{"formula": "triclinic InHg2CsBr8", "sg": "P-1, no. 2", "xc": "r2SCAN+rVV10", "formation energy [eV/atom]": -0.95}
{"formula": "monoclinic Ti4CON2", "sg": "P2/m, no. 10", "xc": "r2SCAN", "electrons per atom (filled shells, Ti 3d)": 2.5, "band centre from the Fermi level (filled shells, Ti 3d) [eV]": -3.85, "electrons per atom (filled shells, C 2p)": 3.4, "band centre from the Fermi level (filled shells, C 2p) [eV]": -4.00, "electrons per atom (filled shells, O 2p)": 5.0, "band centre from the Fermi level (filled shells, O 2p) [eV]": -6.88}